| crystal | theory | remark | electronic energy of reaction [eV] | reaction free energy at 200 °C with each gas at 1 bar [eV] | reaction free energy at 300 °C with each gas at 1 bar [eV] | reaction free energy at 400 °C with each gas at 1 bar [eV] |
|---|---|---|---|---|---|---|
| the reaction MoH2Cp2(g) + 4 CH3OH(g) → Mo(s) + 5 C2H4(g) + 4 HCHO(g) | r2SCAN+rVV10//rev-vdW-DF2 | this method missed its lab check, putting depositions too far uphill | 5.23 | 1.60 | 0.93 | 0.28 |